PbInRu (Imma, #74) | PBEsol (remark: doubtful: the cell and its end members may not have kept one structure) | mixing energy relative to RuIn2 and RuPb2 in the P4/mmm structure: 22.88 meV atom⁻¹